compound & system & functional & remark & adsorption energy E_ads (negative = exothermic) [eV] \\
\hline
CH2 adsorbed on bare Mo(110) & coverage 0.89 per nm², intact & vdW-DF2 & the same calculation in r2SCAN+rVV10 missed its lab check & -4.14 \\
Hf(MeCp)2Me(OMe) adsorbed on amorphous SiO2 with 4.1 F per nm² & coverage 0.69 per nm², intact & rev-vdW-DF2//r2SCAN+rVV10 & not checked against measurements; partly dissociated, with a bond stretched by over 18%; one small patch, and a learned potential made the glass; the surface is metastable, as it has a lower form & -0.62 \\